First-principles data

At the GGA-PBE level, TiTaAl₆ in P4/mmm, tetragonal (remark: without LO-TO splitting) shows a highest zone-center phonon frequency of 352 cm⁻¹.